First-principles data

non-crystalline InGaZnO₄, reaction Ga-O + NH3 → Ga-NH2 + H-O of one molecule with one Ga-O bond, lowest found in a search over such bonds | PBE0-D3(BJ) on r2SCAN+rVV10 geometries (remark: the same calculation in r2SCAN+rVV10 missed its lab check on reaction energies; a learned potential made the glass; the search is unsure in glasses with a metal; the attacked bond doesn't fully break; includes a lasting rearrangement of the glass) | net reaction energy E_rxn (reference: molecule in vacuum and empty glass matrix, negative values favorable): -0.31 eV
bare alpha-Al₂O₃ (0001), F atom (bonded to Al of the surface) of reacted SF4 (split into F3S (on O) and F (on Al)), coverage 0.73 per nm² | PBEsol ΔSCF on r2SCAN+rVV10 geometries (remark: its lab check passed, but had no case like this; other products may be lower) | F 1s binding energy (referenced to the vacuum level of the adsorbate-free surface, calibrated to one measured line): 689.53 eV
SiH₃(ads) on Mo₃Si(110) with Si termination and a precoverage of 17.7 Si/nm², 1.35 nm² cell | optB88-vdW//rev-vdW-DF2 (remark: the same calculation in rev-vdW-DF2 missed its lab check on clean surfaces; the search may have missed a lower arrangement of the layer) | formation energy (reference species: SiH₄(g), H₂(g)): -0.53 eV | change in adsorption energy relative to the clean surface (positive = weaker binding): 0.45 eV
gaseous TeMe(OSiMe3), name: methyl(trimethylsiloxo)tellurium | binary-encounter-Bethe (BEB) theory on G0W0 levels//ωB97X-D3(BJ) (remark: not checked against measurements) | total electron-impact ionization cross section Q_ion(8 eV): 0.0695 Å² | total electron-impact ionization cross section Q_ion(10 eV): 0.744 Å² | total electron-impact ionization cross section Q_ion(12 eV): 1.83 Å² | total electron-impact ionization cross section Q_ion(15 eV): 4.35 Å² | total electron-impact ionization cross section Q_ion(20 eV): 9.86 Å² | total electron-impact ionization cross section Q_ion(30 eV): 17.2 Å²